elementary step RuO(C6H6)* + * → RuO* + C6H6* on Ru(10-11) | optB88-vdW//rev-vdW-DF2 (remark: this method puts whole depositions too far uphill) | surface reaction energy ΔE, each adsorbate in its own cell: -0.26 eV
dissociation of adsorbed HCHO into adsorbed HCO and H on Mo(110) | r²SCAN+rVV10//rev-vdW-DF2 (remark: not checked against measurements) | surface reaction energy ΔE, each adsorbate in its own cell: -0.49 eV